According to PBE0, Ni2RuRe3O11F (Amm2) has a largest site-resolved magnetic moment of 1.68 μB and a magnetisation μ0M of 0.12 T.